Calculated properties

Compound	Symmetry	Case	Theory	Spin polarisation in the vicinity of the Fermi level [%]	Maximum local spin moment [Bohr magnetons]
TaCoSe5	Cmcm	using the TaCoTe5 cell parameters	rVV10	-21.59	0.509